At the HSE06 (relaxed in HSE06) + transition-state theory with r²SCAN prefactors level, an O vacancy holding one H in amorphous In-Ga-Zn oxide (In:Ga:Zn = 2:1:2) (mean over sites) (remark: a learned potential made the glass; not checked against measurements) shows a log10 of the hop rate (s⁻¹) for the lowest-barrier H jump between metal atoms, charge state +1, 100 °C of -10.2, a log10 of the hop rate (s⁻¹) for the lowest-barrier H jump between metal atoms, charge state +1, 250 °C of -3.5 and a log10 of the hop rate (s⁻¹) for the lowest-barrier H jump between metal atoms, charge state +1, 400 °C of 0.3. At the HSE06 (relaxed in HSE06) + transition-state theory with r²SCAN prefactors level, interstitial H in amorphous InGaZnO4 of low density (4.75 g/cm³) (mean over sites) (remark: a learned potential made the glass; not checked against measurements; in r2SCAN it would probably ionise first at some sites) shows a log10 of the hop rate (s⁻¹) for the lowest-barrier H jump between metal atoms, charge state -1, 100 °C of 3.6, a log10 of the hop rate (s⁻¹) for the lowest-barrier H jump between metal atoms, charge state -1, 250 °C of 6.3 and a log10 of the hop rate (s⁻¹) for the lowest-barrier H jump between metal atoms, charge state -1, 400 °C of 7.8. According to HISS + transition-state theory with r²SCAN prefactors, a single H<sub>2</sub> molecule in an interstitial position in amorphous Ga<sub>2</sub>O<sub>3</sub> (averaged over void-adjacent sites) (remark: a learned potential made the glass; not checked against measurements) has a log10(Γ/s⁻¹) of the minimum-barrier H<sub>2</sub> → H(metal) + hydroxyl transition, q = 0, T = 100 °C of -0.6, a log10(Γ/s⁻¹) of the minimum-barrier H<sub>2</sub> → H(metal) + hydroxyl transition, q = 0, T = 250 °C of 3.0 and a log10(Γ/s⁻¹) of the minimum-barrier H<sub>2</sub> → H(metal) + hydroxyl transition, q = 0, T = 400 °C of 4.9. At the DD-PBE0 + transition-state theory with r²SCAN prefactors level, H_O in a-InZnO (In:Zn = 5:1) (mean value over the sites) (remark: a learned potential made the glass; not checked against measurements; only 10 of 21 sites gave a value; in r2SCAN it would probably ionise first at most sites) shows a log10 of the hop rate (s⁻¹) for the lowest-barrier H jump between metal atoms, charge state +1, 100 °C of -7.8, a log10 of the hop rate (s⁻¹) for the lowest-barrier H jump between metal atoms, charge state +1, 250 °C of -1.8 and a log10 of the hop rate (s⁻¹) for the lowest-barrier H jump between metal atoms, charge state +1, 400 °C of 1.4. According to HISS + transition-state theory with r²SCAN prefactors, interstitial H in amorphous In-Ga-Zn oxide (In:Ga:Zn = 1:3:2) (mean over sites) (remark: a learned potential made the glass; not checked against measurements) has a log10 of the proton hop rate (s⁻¹) to another O, lowest-barrier hop, charge state +1, 100 °C of 4.0, a log10 of the proton hop rate (s⁻¹) to another O, lowest-barrier hop, charge state +1, 250 °C of 6.5 and a log10 of the proton hop rate (s⁻¹) to another O, lowest-barrier hop, charge state +1, 400 °C of 7.9. At the HISS + transition-state theory with r²SCAN prefactors level, an O vacancy in amorphous In-Ga-Zn oxide (In:Ga:Zn = 1:2:1) (mean over sites) (remark: a learned potential made the glass; not checked against measurements; in r2SCAN it would probably ionise first at most sites; a larger cell would probably lower r2SCAN's barrier at some sites) shows an order of magnitude (log10) of the per-second rate of the vacancy's lowest-barrier move at 100 °C, charge state 0 of -14.3, an order of magnitude (log10) of the per-second rate of the vacancy's lowest-barrier move at 250 °C, charge state 0 of -6.2 and an order of magnitude (log10) of the per-second rate of the vacancy's lowest-barrier move at 400 °C, charge state 0 of -1.7. According to DD-PBE0 + transition-state theory with r²SCAN prefactors, vacant O site in amorphous Ga–Zn oxide (Ga:Zn = 1:5) (mean value over the sites) (remark: a learned potential made the glass; not checked against measurements; in r2SCAN it would probably ionise first at most sites; a larger cell would probably lower r2SCAN's barrier at most sites) has an order of magnitude (log10) of the per-second rate of the vacancy's lowest-barrier move at 100 °C, charge state 0 of -9.9, an order of magnitude (log10) of the per-second rate of the vacancy's lowest-barrier move at 250 °C, charge state 0 of -3.1 and an order of magnitude (log10) of the per-second rate of the vacancy's lowest-barrier move at 400 °C, charge state 0 of 0.6. According to HSE06 (relaxed in HSE06) + transition-state theory with r²SCAN prefactors, a doubly H-occupied O vacancy in amorphous gallium zinc oxide (Ga/Zn = 2/1) (mean value over the sites) (remark: a learned potential made the glass; not checked against measurements) has a log10 k, k in s⁻¹, for the lowest-barrier conversion of two H on metals into one H on metal and one hydroxyl, charge state 0, 100 °C of -9.1, a log10 k, k in s⁻¹, for the lowest-barrier conversion of two H on metals into one H on metal and one hydroxyl, charge state 0, 250 °C of -2.7 and a log10 k, k in s⁻¹, for the lowest-barrier conversion of two H on metals into one H on metal and one hydroxyl, charge state 0, 400 °C of 1.0.